DFT-PBEsol run on a single Zr adatom on Ti(0001) (remark: the program warned about an electronic state) finished: adatom–Ti bond length (shortest) at the most stable site = 2.35 Å, Δz from the clean surface's topmost atom, at the most stable binding site = 1.87 Å, adatom local spin magnetic moment, magnitude, by Hirshfeld analysis at the energetically most favorable site = 0.26 μB
DFT-r2SCAN run on RuAl (Pm-3m), Ti-O pair (Ti on Al's site and interstitial O), CsCl type structure, 108-site supercell, 1.92 Å apart, sharing no host neighbours, O beside 1 Al finished: d_min(O-Al) = 1.77 Å
LAK on r2SCAN geometries run on amorphous 2:3:1 indium-gallium-zinc oxide, O atom (neighbours Ga at 1.86 Å (which has 5 O), Ga at 1.91 Å (5 O), Zn at 2.03 Å (4 O); 2.8 Å from the defect) at an O vacancy holding one H (charge +1; as H on metal; the missing O was bonded to 1 In, 1 Ga and 1 Zn; nearest metals In at 1.7 Å, Zn at 2.1 Å, Ga at 2.4 Å, In at 3.2 Å and In at 3.4 Å) (remark: such values missed their lab check; a learned potential made the glass; includes a lasting rearrangement of the glass) finished: ¹⁷O quadrupolar coupling constant C_Q = 6.30 MHz, EFG asymmetry parameter η = 0.33
rev-vdW-DF2 run on clean hexagonal La₂O₃(0001), band of the symmetric C-H stretch of CH3 bonded to N (one mode per cell) at the reacting site after the step SiMe3(NMe2) → SiMe3* + NMe2*, simulation cell of 1.2 nm² (remark: such values missed their lab check in r2SCAN+rVV10; the product may have lower forms) finished: harmonic vibrational frequency = 2825 cm⁻¹